{"formula": "rhombohedral Fe3Si2", "sg": "R-3m, no. 166", "case": "under biaxial strain of -2.25% in the (0001) plane, other dimensions fixed", "xc": "OFR2", "magnetic moment per atom [Bohr magnetons per atom]": 0.96}
{"formula": "YMn3Al3GaO12", "sg": "R-3", "case": "spins up-up-down", "xc": "HSE06", "magnetic moment per atom [Bohr magnetons per atom]": 0.20}
{"formula": "tetragonal FeRh3Al2", "sg": "P4/mmm, no. 123", "xc": "LDA", "magnetic moment per atom [Bohr magnetons per atom]": 0.66}
{"formula": "orthorhombic LuVPO", "sg": "Pmma, no. 51", "case": "under biaxial strain of +2% in the (100) plane, other dimensions fixed", "xc": "HSEsol", "magnetic moment per atom [Bohr magnetons per atom]": 0.00}
{"formula": "monoclinic SrCaFeN2", "sg": "C2/m, no. 12", "case": "-1.5% [100] uniaxial strain", "xc": "AK13", "magnetic moment per atom [Bohr magnetons per atom]": 0.00}
{"formula": "Ti3Fe4", "sg": "I4/mmm", "case": "on the lattice of Mn3Fe4", "xc": "GAM", "remark": "doubtful", "magnetic moment per atom [Bohr magnetons per atom]": 0.89}
{"formula": "Mn3Ni", "sg": "P-4m2", "xc": "BEEF-vdW", "magnetic moment per atom [Bohr magnetons per atom]": 0.00}
{"formula": "rhombohedral Co5Cu3", "sg": "R-3m, no. 166", "case": "under biaxial strain of +2.25% in the (0001) plane, other dimensions fixed", "xc": "BEEF-vdW", "magnetic moment per atom [Bohr magnetons per atom]": 1.03}
{"formula": "MnPtCoSn", "sg": "F-43m", "xc": "PBEsol", "magnetic moment per atom [Bohr magnetons per atom]": 1.33}
{"formula": "InMnVCl6", "sg": "P312", "xc": "r2SCAN", "magnetic moment per atom [Bohr magnetons per atom]": 0.78}
{"formula": "tetragonal MnNi2In3", "sg": "P4/mmm, no. 123", "case": "pressurized to 6 GPa", "xc": "HSE06", "magnetic moment per atom [Bohr magnetons per atom]": 0.00}
{"formula": "cubic MnNiSn", "sg": "F-43m, no. 216", "xc": "PBEsol", "magnetic moment per atom [Bohr magnetons per atom]": 1.07}
{"formula": "cubic Mn3Si", "sg": "Fm-3m, no. 225", "xc": "LDA", "remark": "doubtful: the cell isn't fully relaxed", "magnetic moment per atom [Bohr magnetons per atom]": 0.36}
{"formula": "tetragonal Mn2Pd3", "sg": "I4/mmm, no. 139", "case": "120° spin spiral", "xc": "LDA", "magnetic moment per atom [Bohr magnetons per atom]": 0.00}
{"formula": "hexagonal VCo7", "sg": "P-6m2, no. 187", "xc": "r2SCAN", "remark": "doubtful", "magnetic moment per atom [Bohr magnetons per atom]": 1.11}
{"formula": "orthorhombic Ni5In", "sg": "Cmmm, no. 65", "case": "ferromagnetically ordered", "xc": "r2SCAN-L", "magnetic moment per atom [Bohr magnetons per atom]": 0.29}
{"formula": "Co2AgCu", "sg": "I-4m2", "xc": "HSE06", "remark": "doubtful: the cells may be in different spin or electronic states, so their differences needn't come from the stated change", "magnetic moment per atom [Bohr magnetons per atom]": 0.98}
{"formula": "tetragonal Ni4Ag5Cu", "sg": "P4/mmm, no. 123", "xc": "PBEsol", "magnetic moment per atom [Bohr magnetons per atom]": 0.09}
{"formula": "tetragonal Co2Pt4AuCu", "sg": "P4mm, no. 99", "case": "(110) biaxial strain, ε = +3%", "xc": "PBEsol", "magnetic moment per atom [Bohr magnetons per atom]": 0.62}
{"formula": "trigonal Ce2O2S", "sg": "P-3m1, no. 164", "xc": "r2SCAN", "magnetic moment per atom [Bohr magnetons per atom]": 0.40}
{"formula": "tetragonal ZrWCoSi2", "sg": "I-4m2, no. 119", "case": "(001) biaxial strain, ε = +3%", "xc": "PBEsol", "magnetic moment per atom [Bohr magnetons per atom]": 0.16}
{"formula": "monoclinic V2ReS3Se3", "sg": "Cm, no. 8", "case": "keeping the Mo2ReS3Se3 lattice", "xc": "SOGGA", "magnetic moment per atom [Bohr magnetons per atom]": 0.08}
{"formula": "orthorhombic Mn2PtPd", "sg": "Pmmm, no. 47", "xc": "PBEsol", "remark": "not the ground state", "magnetic moment per atom [Bohr magnetons per atom]": 2.17}
{"formula": "GdO2", "sg": "C2/m", "xc": "HISS", "magnetic moment per atom [Bohr magnetons per atom]": 2.33}